Calculated properties

When Sn in siliceous ferrierite with 0 Ge atoms is calculated with PBE-D3, the E_bind(H2O) is 60.3 kJ mol⁻¹, the density is 1.93 g/cc and the largest free sphere diameter is 3.9 Å.